An O atom (bonded to 2 Ga and 1 Zn at 1.80 to 1.90 Å) in a-InGaZnO4 (cooling rate 3 K/ps) (defect-free quenched configuration #4) was studied in r2SCAN with semicore states (remark: such values missed their lab check; a learned potential made the glass), where its ¹⁷O C_Q equals 5.49 MHz.